Computed values

As measured, ZrS2 (P-3m1) has a density of 3.82 g/cm³ (pycnometry). We ran DFT-PBEsol on zirconium disulfide [P4_2/nmc] and found that its mass per unit volume is 4.293 g/cm^3, its mean nearest-neighbor separation is 2.538 Å, its unit cell dimension a is 4.369 Å, its lattice constant c is 6.296 Å and its shortest Zr–X distance (X any atom) is 2.538 Å.
When As2Cu2Sr [P-3m1] is calculated with DFT (LDA), the formation energy is -0.38 eV/atom.
We ran DFT-PBEsol on Mg3SeTe2 [P3m1] and found that its directional harmonic mean hole mass ⟨1/m_h*⟩⁻¹ is 0.548 m_e.
When ScTi6W [P-6m2] is calculated with DFT (LDA), the calculated band gap is 0.00 eV.